DFT results

compound & symmetry & functional & result \\
\hline
MnZrTe3 & P2_1/m & r²SCAN+rVV10 shifted to the HSE06 gap & principal refractive index at 589 nm (42° from a) 3.89; refractive index at 589 nm for light polarized along b 4.33; principal refractive index at 589 nm (axis inclined 36° to c) 4.49 \\
FeSc2PuO8 & Cmmm & r²SCAN+U shifted to the HSE06 gap & real part of the refractive index for E ∥ a at 589 nm 2.63; refractive index at 589 nm for light polarized along b 2.38; n (E ∥ c, λ = 589 nm) 2.88 \\
S2ICl & P-1 & r²SCAN+rVV10 shifted to the HSE06 gap & principal refractive index at 589 nm (43° from a) 2.47; principal refractive index at 589 nm (axis inclined 17° to c) 2.68; principal refractive index at 589 nm (42° from b) 3.03 \\
C11H14N2O5 & P2_1 & r²SCAN+rVV10 shifted to the HSE06 gap & principal refractive index at 589 nm (axis inclined 12° to c) 1.63; refractive index at 589 nm for light polarized along b 1.68; principal refractive index at 589 nm (13° from a) 1.70 \\
CaV2O6·4H2O & P-1 & r²SCAN shifted to the HSE06 gap & principal refractive index at 589 nm (4° from a) 1.78; principal refractive index at 589 nm (axis inclined 54° to c) 1.84; principal refractive index at 589 nm (axis inclined 40° to c) 1.92 \\
Ba2InV3O11 & P2_1/c & r²SCAN shifted to the HSE06 gap & refractive index at 589 nm for light polarized along b 2.03; n (E ∥ c, λ = 589 nm) 2.04; refractive index at 589 nm normal to the bc plane 2.06 \\
Li4CaBi2 & R-3m & r²SCAN shifted to the HSE06 gap & n(E ⊥ c) at 589 nm 4.24; n (E ∥ c, λ = 589 nm) 4.51 \\
KOH·H2O & P2_1/c & r²SCAN shifted to the HSE06 gap & refractive index at 589 nm for light polarized along b 1.49; refractive index at 589 nm normal to the bc plane 1.50; n (E ∥ c, λ = 589 nm) 1.53 \\
AgMgInF6 & P4_2nm & r²SCAN shifted to the HSE06 gap & n(E ⊥ c) at 589 nm 1.51; n (E ∥ c, λ = 589 nm) 1.53 \\
BiCrSnO6 & P4_2nm & r²SCAN+U shifted to the HSE06 gap & n(E ⊥ c) at 589 nm 2.30; n (E ∥ c, λ = 589 nm) 2.45 \\
Ca4SmO(BO3)3 & Cm & r²SCAN shifted to the HSE06 gap & principal refractive index at 589 nm (axis inclined 19° to c) 1.72; refractive index at 589 nm for light polarized along b 1.73; principal refractive index at 589 nm (30° from a) 1.75 \\
TlMn2SnO6 & P1 & r²SCAN+U shifted to the HSE06 gap & refractive index at 589 nm nearly normal to the ac plane 2.49; principal refractive index at 589 nm (axis inclined 26° to c) 3.30; principal refractive index at 589 nm (25° from a) 3.51 \\
Tl2PbPu3O12 & C2 & r²SCAN shifted to the HSE06 gap & principal refractive index at 589 nm (axis inclined 24° to c) 2.44; refractive index at 589 nm for light polarized along b 2.50; principal refractive index at 589 nm (51° from a) 2.60 \\
CsPuGeTe3 & P2_1/m & r²SCAN+rVV10 shifted to the HSE06 gap & principal refractive index at 589 nm (axis inclined 12° to c) 2.75; refractive index at 589 nm for light polarized along b 3.16; principal refractive index at 589 nm (35° from a) 3.10 \\
Al3O3N & R-3m & r²SCAN shifted to the HSE06 gap & n(E ⊥ c) at 589 nm 1.81; n (E ∥ c, λ = 589 nm) 1.82 \\
C13H17NO4S & P21 & r²SCAN+rVV10 shifted to the HSE06 gap & refractive index at 589 nm for light polarized along b 1.60; principal refractive index at 589 nm (axis inclined 8° to c) 1.71; index of refraction at 589 nm approximately perpendicular to the bc-plane 1.76 \\